Computed values

orthorhombic Sr6PdAu2 intermetallic in Pnnm, no. 58 | r²SCAN (remark: metallic, and in good metals electrons carry most of the heat) | ratio of bulk to shear moduli (K/G): 2.33 | v_l: 2.72 km/s | shear sound velocity: 1.42 km/s | mean acoustic wave velocity: 1.59 km/s | Debye temperature θ_D: 137 K | amorphous limit of the lattice thermal conductivity: 0.26 W/m·K
LiMnP2S6 in C2 | r2SCAN+rVV10 | P–S nearest-neighbor distance: 2.01 Å | Mn–S nearest-neighbor distance: 2.38 Å | Li–S nearest-neighbor distance: 2.60 Å
TlCuAlF6 in C2 | r2SCAN+U | Tl 6s PDOS per atom integrated over occupied states: 1.9 | Tl 6s-band center vs. VBM (occupied states): -1.41 eV | Tl 6p PDOS per atom integrated over occupied states: 0.3 | Tl 6p-band center vs. VBM (occupied states): -3.39 eV | Cu 3d PDOS per atom integrated over occupied states: 9.1 | Cu 3d-band center vs. VBM (occupied states): -3.16 eV
rhombohedral lanthanum scandium selenide LaScSe2 in R3m, no. 160 | r²SCAN | bare plasma frequency ω_pl: 2.13 eV | v_F,rms: 3.59 ×10⁵ m/s | λ × ρ_0: 41.0 ×10⁻¹⁶ Ω m² | ħω_p,min: 1.69 eV | ω_p,max: 2.31 eV | resistivity scaling figure of merit ρλ for the best axis: 36.0 ×10⁻¹⁶ Ω m²
rhombohedral copper magnesium iron oxide Cu3MgFe2O8 in R-3m, no. 166 | r2SCAN+U | magnitude of e²qQ/h at the Mg site: 1.53 MHz | frequency of the uppermost Mg NQR line: 0.460 MHz | principal EFG component V_zz at the Fe site: 0.23 ×10²¹ V/m² | Fe quadrupolar asymmetry parameter η_Q: 0.00
orthorhombic Y2SiO4S in Pbcm, no. 57 | HSE06 | theoretical E_g^dir: 3.73 eV | theoretical electronic band gap E_g with SOC included: 3.70 eV
cubic thallium silver gallium fluoride Tl2AgGaF6 in Fm-3m, no. 225 | r²SCAN | energy above hull (E_hull): 0.0 meV atom⁻¹ | cohesion energy: 3.75 eV/atom | density ρ: 7.31 g cm⁻³ | formation energy E_f calculated with spin–orbit coupling (SOC): -2.189 eV/atom
monoclinic strontium ruthenium iridium oxide Sr6RuIr2O12 in C2/m, no. 12 | r²SCAN | ΔH_f: -2.2 eV/atom